At the hybrid DFT (HSE06) level, near-interfacial V_O defect with one N atom added, a-SiO2 on a-InGaZnO4, model #2 (0.5 Å into the amorphous InGaZnO4 from interface 2) (remark: one site in one model; includes a wider rearrangement of the stack; this method missed its lab check) shows an ε(+4/+2) − E_VBM, a-InGaZnO4 of 1.01 eV.